DFT results

optPBE-vdW predicts that Ag substituting for Pd (site 3 of 3) in Pd8SbP2 [C2/m] (6.25% Ag) has a D(E) averaged from about 0.4 eV below to about 0.4 eV above EF of 0.392 states/eV per atom.
vdW-DF2 gives Au3Sn3BiSb2 [P1, No. 1] a theoretical energy band gap of 0.0 eV.
HISS gives a (001)-oriented Y3Sc2 surface [C2/c, No. 15] (4.1 Å film) a theoretical energy band gap of 0.0 eV.
SG4 gives a neutral N interstitial in Mg14InGa [P4/mmm] (64-atom cell) (remark: doubtful) a D(E) averaged from about 0.4 eV below to about 0.4 eV above EF of 0.378 states/eV per atom.
r2SCAN+D3(BJ)-ATM predicts that Ti5In6 [Immm, No. 71] has a D(E) averaged from about 0.4 eV below to about 0.4 eV above EF of 0.733 states/eV per atom.
SG4 predicts that a neutral yttrium-on-gallium antisite defect (Y_Ga) in ordered YGa1.5Al1.5 [R-3m, No. 166] (32-atom cell) has a D(E) averaged from about 0.4 eV below to about 0.4 eV above EF of 0.382 states/eV per atom.
LDA gives the (001) surface of KInS [Cmcm] (6.0 Å film) an electron affinity (EA) of 2.6 eV.
PBEsol predicts that the (100) surface of SrInN [P4/nmm] (3.8 Å film) has an ionization potential of 2.7 eV.
PBEsol predicts that the neutral silver vacancy (V_Ag) in AgCu3Al2 [P3m1, No. 156] (54-atom cell, from the pure elements) has a formation energy of 0.7 eV.
PBEsol+SOC gives a (101)-oriented SrFe2P2 surface [I4/mmm, No. 139] (3.6 Å film) a theoretical energy band gap of 0.0 eV. Experiment gives bulk SrFe2P2 (I4/mmm) a band gap of 0 eV (a metal, no gap).
r2SCAN gives substitutional rhodium on the iridium site (Rh_Ir) in LaCuIrGe2 [I-4m2, No. 119] (1 in 5) a unit-cell edge length a of 4.226 Å, a length of lattice vector c of 10.40 Å, an average distance from the impurity site to the 4 nearest atoms of 2.463 Å and a change in cell volume per atom of -0.083 %.
r2SCAN+SOC gives substitutional chlorine on the selenium site (Cl_Se) (6-fold site) in YSc6Se8 [I4/mmm, No. 139] (1 in 16) a D(E) averaged from about 0.4 eV below to about 0.4 eV above EF of 0.429 states/eV per atom.
HSE06 gives a (010)-oriented SrCa5S6 surface [C2/m, No. 12] (6.0 Å film) a ⟨dNN⟩ of 2.819 Å, a film thickness (nucleus to nucleus) of 4.119 Å and a minimum interatomic distance of 2.775 Å.
r2SCAN+SOC gives the neutral strontium vacancy (V_Sr) in SrRhGe2Si [I4mm, No. 107] (45-atom cell, from the pure elements) (remark: doubtful: it includes the strain energy of another functional's geometry) a formation energy of 3.9 eV.
HSEsol predicts that the (110) surface of CsZnI3 [C2/m] (8.2 Å film) (remark: doubtful: it includes the strain energy of another functional's geometry) has a specific surface energy of 0.1 J m⁻².
LDA predicts that substitutional phosphorus on the sulfur site (P_S) in ordered BeS0.5Se0.5 [P-4m2, No. 115] (1 in 16) (remark: doubtful: it includes the strain energy of another functional's geometry) has a ΔE_sub of 3.2 eV.